Computed values

monosodium phosphate (P21/c, #14); r²SCAN; H 1s orbital occupancy per atom: 0.4; band center ε_1s − E_VBM of occupied H states: -7.29 eV; P 3p orbital occupancy per atom: 1.1; band center ε_3p − E_VBM of occupied P states: -4.98 eV; O 2p orbital occupancy per atom: 5.0; band center ε_2p − E_VBM of occupied O states: -2.67 eV
CrNi12Ge3 (P4/mmm, #123); r²SCAN; Cr 3d orbital occupancy per atom: 5.1; occupied Cr 3d band centre relative to EF: -2.55 eV; Ni 3d orbital occupancy per atom: 8.9; occupied Ni 3d band centre relative to EF: -2.05 eV; Ge 4s orbital occupancy per atom: 1.5; occupied Ge 4s band centre relative to EF: -9.89 eV
NiNb3(PO4)6 (P1, #1); r2SCAN+U; Ni 3d orbital occupancy per atom: 8.0; band center ε_3d − E_VBM of occupied Ni states: -3.08 eV; Nb 4d orbital occupancy per atom: 2.5; band center ε_4d − E_VBM of occupied Nb states: -4.98 eV; P 3p orbital occupancy per atom: 1.0; band center ε_3p − E_VBM of occupied P states: -5.46 eV
zinc monoarsenide (Imm2, #44); r²SCAN; Zn 3d orbital occupancy per atom: 10; occupied Zn 3d band centre relative to EF: -7.15 eV; As 4s orbital occupancy per atom: 1.8; occupied As 4s band centre relative to EF: -10.76 eV; As 4p orbital occupancy per atom: 4.1; occupied As 4p band centre relative to EF: -2.78 eV
K3CeAc2O6 (C2/m); r2SCAN+U; K 3p orbital occupancy per atom: 5.9; band center ε_3p − E_VBM of occupied K states: -15.32 eV; Ce 5d orbital occupancy per atom: 1.2; band center ε_5d − E_VBM of occupied Ce states: -4.15 eV; Ce 4f orbital occupancy per atom: 1.2; band center ε_4f − E_VBM of occupied Ce states: -0.39 eV
orthorhombic sodium hydroxide; r2SCAN+rVV10; O 2p orbital occupancy per atom: 5.2; band center ε_2p − E_VBM of occupied O states: -1.66 eV; H 1s orbital occupancy per atom: 0.3; band center ε_1s − E_VBM of occupied H states: -4.71 eV
Li3AuI4 (Pmn21, #31); r2SCAN+rVV10; Au 5d orbital occupancy per atom: 9.9; band center ε_5d − E_VBM of occupied Au states: -2.07 eV; I 5p orbital occupancy per atom: 5.6; band center ε_5p − E_VBM of occupied I states: -2.04 eV
Sc3Pd4Ag (R-3m); r²SCAN; Sc 3d orbital occupancy per atom: 1.7; occupied Sc 3d band centre relative to EF: -2.59 eV; Pd 4d orbital occupancy per atom: 9.3; occupied Pd 4d band centre relative to EF: -3.49 eV; Ag 4d orbital occupancy per atom: 9.8; occupied Ag 4d band centre relative to EF: -4.95 eV
Y2IrPt3Ga4 (P-4m2, #115); r²SCAN; Ga 4s orbital occupancy per atom: 1.1; occupied Ga 4s band centre relative to EF: -7.18 eV; Ga 4p orbital occupancy per atom: 2.3; occupied Ga 4p band centre relative to EF: -3.62 eV
Y3Pd2PtSn3 (P-62m, #189); r²SCAN; Y 4d orbital occupancy per atom: 2.0; occupied Y 4d band centre relative to EF: -2.49 eV; Pd 4d orbital occupancy per atom: 9.3; occupied Pd 4d band centre relative to EF: -3.47 eV; Pt 5d orbital occupancy per atom: 8.9; occupied Pt 5d band centre relative to EF: -3.97 eV
UCoGe (P63/mmc, #194); r²SCAN; Ge 4s orbital occupancy per atom: 1.2; occupied Ge 4s band centre relative to EF: -8.76 eV; Ge 4p orbital occupancy per atom: 2.8; occupied Ge 4p band centre relative to EF: -2.66 eV
ZrMn3Pt12 (P4/mmm, #123); r²SCAN; Zr 4d orbital occupancy per atom: 2.9; occupied Zr 4d band centre relative to EF: -3.78 eV; Mn 3d orbital occupancy per atom: 5.5; occupied Mn 3d band centre relative to EF: -2.89 eV; Pt 5d orbital occupancy per atom: 9.0; occupied Pt 5d band centre relative to EF: -3.48 eV
Hf2TiSe6 (C2/m, #12); r2SCAN+rVV10; Hf 5d orbital occupancy per atom: 2.7; Ti 3d orbital occupancy per atom: 2.6; band center ε_3d − E_VBM of occupied Ti states: -2.93 eV; Se 4p orbital occupancy per atom: 4.5; band center ε_4p − E_VBM of occupied Se states: -2.80 eV
Cs3Ge2S4 (C2/c, #15); r2SCAN+rVV10; Cs 5p orbital occupancy per atom: 6.0; occupied Cs 5p band centre relative to EF: -8.95 eV; Ge 4s orbital occupancy per atom: 1.6; occupied Ge 4s band centre relative to EF: -7.91 eV; Ge 4p orbital occupancy per atom: 2.2; S 3p orbital occupancy per atom: 4.8
CuTeF6 (Cc, #9); r2SCAN+U; Cu 3d orbital occupancy per atom: 9.1; band center ε_3d − E_VBM of occupied Cu states: -3.13 eV; Te 5s orbital occupancy per atom: 1.6; band center ε_5s − E_VBM of occupied Te states: -7.91 eV; Te 5p orbital occupancy per atom: 1.4; band center ε_5p − E_VBM of occupied Te states: -5.38 eV
La2RhIrGa (P4/nmm, #129); r²SCAN; La 5d orbital occupancy per atom: 2.0; occupied La 5d band centre relative to EF: -2.40 eV; La 4f orbital occupancy per atom: 0.2; occupied La 4f band centre relative to EF: -1.86 eV; Rh 4d orbital occupancy per atom: 8.3; occupied Rh 4d band centre relative to EF: -2.57 eV
Tl3AcU2Te6 (C2/m, #12); r2SCAN+rVV10; Tl 6s orbital occupancy per atom: 1.9; band center ε_6s − E_VBM of occupied Tl states: -5.42 eV; Tl 6p orbital occupancy per atom: 1.0; Ac 6d orbital occupancy per atom: 1.9; Ac 5f orbital occupancy per atom: 0.4; band center ε_5f − E_VBM of occupied Ac states: -3.55 eV
CuC4ONH7Cl (C2/m, #12); r2SCAN+rVV10; C 2p orbital occupancy per atom: 2.8; band center ε_2p − E_VBM of occupied C states: -5.76 eV; O 2p orbital occupancy per atom: 4.4; band center ε_2p − E_VBM of occupied O states: -7.07 eV; Cl 3p orbital occupancy per atom: 5.7; band center ε_3p − E_VBM of occupied Cl states: -2.44 eV
Ba3BP3O12 (Ibca, #73); r²SCAN; O 2p orbital occupancy per atom: 5.1; band center ε_2p − E_VBM of occupied O states: -2.74 eV
C18H24MgN2O10 (P-1); r2SCAN+rVV10; O 2p orbital occupancy per atom: 4.9; band center ε_2p − E_VBM of occupied O states: -3.79 eV
NbV3Ga2C2 (P3m1, #156); r²SCAN; Nb 4d orbital occupancy per atom: 4.1; occupied Nb 4d band centre relative to EF: -3.27 eV; V 3d orbital occupancy per atom: 3.9; occupied V 3d band centre relative to EF: -2.63 eV; Ga 4s orbital occupancy per atom: 1.2; occupied Ga 4s band centre relative to EF: -6.52 eV
LiCuNp2O2Te2 (P-4m2, #115); r²SCAN; Cu 3d orbital occupancy per atom: 9.9; band center ε_3d − E_VBM of occupied Cu states: -2.48 eV; Np 6d orbital occupancy per atom: 1.5; band center ε_6d − E_VBM of occupied Np states: -4.57 eV; Np 5f orbital occupancy per atom: 4.2; band center ε_5f − E_VBM of occupied Np states: -0.36 eV
Ba2TeS (Pmmn); r2SCAN+rVV10; Ba 5p orbital occupancy per atom: 6.0; band center ε_5p − E_VBM of occupied Ba states: -12.40 eV; Te 5s orbital occupancy per atom: 1.8; band center ε_5s − E_VBM of occupied Te states: -9.22 eV; Te 5p orbital occupancy per atom: 5.4; band center ε_5p − E_VBM of occupied Te states: -0.92 eV
PbC4N6 (Pnma, #62); r²SCAN; N 2p orbital occupancy per atom: 3.8; band center ε_2p − E_VBM of occupied N states: -3.54 eV
YSc2AgO (P4/mmm, #123); r²SCAN; Y 4d orbital occupancy per atom: 2.2; occupied Y 4d band centre relative to EF: -1.86 eV; Sc 3d orbital occupancy per atom: 1.8; occupied Sc 3d band centre relative to EF: -1.53 eV; Ag 4d orbital occupancy per atom: 9.7; occupied Ag 4d band centre relative to EF: -4.82 eV
Y2Pt5Cu2Ga (P4/mbm, #127); r²SCAN; Y 4d orbital occupancy per atom: 2.0; occupied Y 4d band centre relative to EF: -3.65 eV; Pt 5d orbital occupancy per atom: 9.0; occupied Pt 5d band centre relative to EF: -3.58 eV; Cu 3d orbital occupancy per atom: 9.7; occupied Cu 3d band centre relative to EF: -3.41 eV
C9H7FN2O (P212121); r2SCAN+rVV10; N 2p orbital occupancy per atom: 3.4; band center ε_2p − E_VBM of occupied N states: -5.52 eV; F 2p orbital occupancy per atom: 5.3; band center ε_2p − E_VBM of occupied F states: -6.56 eV
Cs2AgAt5 (Fmmm, #69); r2SCAN+rVV10; Cs 5p orbital occupancy per atom: 6.0; band center ε_5p − E_VBM of occupied Cs states: -8.28 eV; Ag 4d orbital occupancy per atom: 9.8; band center ε_4d − E_VBM of occupied Ag states: -3.44 eV; At 6p orbital occupancy per atom: 5.4; band center ε_6p − E_VBM of occupied At states: -1.71 eV
SrLa4Al4TiO15 (Cmmm, #65); r²SCAN; Ti 3d orbital occupancy per atom: 2.0; band center ε_3d − E_VBM of occupied Ti states: -3.64 eV; O 2p orbital occupancy per atom: 5.0; band center ε_2p − E_VBM of occupied O states: -2.26 eV
Co4InSn6 (I-42m, #121); r²SCAN; Sn 5s orbital occupancy per atom: 1.5; occupied Sn 5s band centre relative to EF: -7.73 eV; Sn 5p orbital occupancy per atom: 2.6; occupied Sn 5p band centre relative to EF: -3.88 eV
MnNiSb6 (C2/m, #12); r²SCAN; Mn 3d orbital occupancy per atom: 5.6; occupied Mn 3d band centre relative to EF: -3.25 eV; Ni 3d orbital occupancy per atom: 8.9; occupied Ni 3d band centre relative to EF: -2.53 eV; Sb 5s orbital occupancy per atom: 1.8; occupied Sb 5s band centre relative to EF: -9.56 eV
C24H18N10O10 (P-1, #2); r2SCAN+rVV10; C 2p orbital occupancy per atom: 2.6; band center ε_2p − E_VBM of occupied C states: -5.08 eV; H 1s orbital occupancy per atom: 0.6; band center ε_1s − E_VBM of occupied H states: -6.21 eV; O 2p orbital occupancy per atom: 4.4; band center ε_2p − E_VBM of occupied O states: -3.57 eV